Calculated properties

Compound & Space group & System & Functional & Remark & Result \\
\hline
Ga1 N1 & - & P_N–Ca_Ga, charge 0, C3v symmetry, local vibrational mode: the 2nd highest of 2, mainly a stretch of Ca-P, in a phonon gap & HSE06 at r²SCAN's lattice & its lab check passed, but had no case like this & harmonic frequency 368 cm-1 \\
cubic Y₂O₃ & - & Ge_Y–Al_Y, charge -1, C1 symmetry, local vibrational mode: the 2nd highest of 3 found about its light atoms, mainly a stretch of O-Al & HSE06 at r²SCAN's lattice & its lab check passed, but had no case like this & harmonic frequency 656 cm-1 \\
4H-SiC(0001), with one OH on each top Si atom & - & band of the Si-O stretch of OH bonded to Hf and Si (2 modes per cell) at the reacting site after the step O-H* + HfCl4 → O-HfCl3* + HCl, 1.0 nm² cell & r²SCAN+rVV10 & an idealized termination; the product may have lower forms & harmonic freq. (intensity-weighted avg.) 771 cm-1; harmonic wavenumber with deuterium substituted for hydrogen 750 cm-1 \\
(0001)-oriented β-Si₃N₄ with 6.0 NH₂ and 6.0 NH surface species per nm² & - & band of the symmetric N-H stretch of weakly hydrogen-bonded NH2 bonded to Si (5 modes per cell) at the reacting site before the step N-MoF5* + NH3 → N-MoF4(NH2)* + HF (earlier: MoF6 binds at N-H and loses F as HF; one surface proton had also moved), cell covering 1.5 square nanometres & r²SCAN+rVV10 & such values missed their lab check in r2SCAN+rVV10 & harmonic freq. (intensity-weighted avg.) 3514 cm-1; harmonic wavenumber with deuterium substituted for hydrogen 2542 cm-1 \\
Hf1 O2 & Pca2₁, #29 & Va_O–N_O, charge +3, at a 3-fold site of O, C1 symmetry, local vibrational mode: the only one, mainly a stretch of O-N & HSE06 at r²SCAN's lattice & its lab check passed, but had no case like this; may lie within the host's longitudinal optical band & harmonic frequency 889 cm-1 \\
CuAu-type InGaAs₂ & - & Hᵢ–S_As, In and Ga in alternate (001) planes (the real alloy is mostly random), charge 0, Cs symmetry, local vibrational mode: the 4th highest of 5 & r2SCAN meta-GGA & - & harmonic frequency 285 cm-1; harmonic frequency with ³⁴S substituted for the defect's ³²S 279 cm-1 \\
(101)-oriented alpha-cristobalite SiO₂ with 4.9 Q3 Si-OH surface sites per nm² & - & band of the Si-O stretch of OH bonded to Si (mixed with the bend of OH bonded to Si; motion of the slab's own bonds; 6 modes per cell) at the reacting site before the step O-H* + SiMe3(NC4H8) → O-SiMe2(NC4H8)* + CH4, cell covering 1.6 square nanometres & r²SCAN+rVV10 & such values missed their lab check in r2SCAN+rVV10 & harmonic freq. (intensity-weighted avg.) 916 cm-1; harmonic wavenumber with deuterium substituted for hydrogen 879 cm-1 \\
clean Mo(110) surface & - & band of the rock of CH3 bonded to C (mixed with the twist of CH2 bonded to C and Zn; the 5th highest in wavenumber of 5 such; one mode per cell) at the reacting site after the step ZnEt2 → ZnEt* + Et*, cell covering 1.1 square nanometres & r²SCAN+rVV10 & such values missed their lab check in r2SCAN+rVV10; the product may have lower forms & harmonic vibrational frequency 898 cm-1; harmonic wavenumber with deuterium substituted for hydrogen 646 cm-1 \\
hydroxylated (0001) surface of α-Al₂O₃ at a bridging OH coverage of 15.3 nm⁻² & - & band of the scissor of CH2 bonded to C and Si (one mode per cell) at the reacting site after the step O-H* + Si(nPr)Cl3 → O-Si(nPr)Cl2* + HCl, cell covering 1.4 square nanometres & rev-vdW-DF2 & such values missed their lab check in r2SCAN+rVV10; the product may have lower forms & harmonic vibrational frequency 1397 cm-1 \\
bare Si(100), with buckled dimers (p(2×2)) & - & band of the bend of CH bonded to two C and Hf (the 2nd highest in wavenumber of 6 such; one mode per cell) at the reacting site after the step HfCp(NMe2)3 → Hf(C5H5)(NMe2)2* + NMe2*, 1.2 nm² cell & rev-vdW-DF2 & the product may have lower forms & harmonic vibrational frequency 1248 cm-1 \\
hafnon (HfSiO₄) & - & Va_Hf–F_O, charge -1, C1 symmetry, local vibrational mode: the 3rd highest of 3 found about its light atoms, in a phonon gap & RPBE at r²SCAN's lattice & its lab check passed, but had no case like this; may lie within the host's longitudinal optical band & harmonic frequency 701 cm-1 \\
clean Ir(111) surface & - & band of the antisymmetric deformation of CH3 bonded to C (4 modes per cell) at the reacting site after the step ZnEt2 → ZnEt* + Et*, cell covering 1.0 square nanometres & DFT (PBEsol) & such values missed their lab check in r2SCAN+rVV10; the product may have lower forms & harmonic freq. (intensity-weighted avg.) 1390 cm-1 \\